{"formula": "tetragonal Ag4Mg2Ca", "sg": "I4/mmm, #139", "case": "same cell size and shape as BaMg2Ag4", "xc": "GGA-PBEsol", "reflectance at 589 nm [%]": 81.13, "refractive index at 589 nm": 0.880, "extinction coefficient at 589 nm": 3.889, "refractive index at 193 nm": 0.679, "extinction coefficient at 193 nm": 1.301}
{"formula": "SnZnSi2O6", "sg": "R3", "case": "on the lattice of SnZnGe2O6", "xc": "N12-SX", "reflectance at 589 nm [%]": 9.249, "refractive index at 589 nm": 1.874, "extinction coefficient at 589 nm": 0.000, "refractive index at 193 nm": 2.156, "extinction coefficient at 193 nm": 0.764}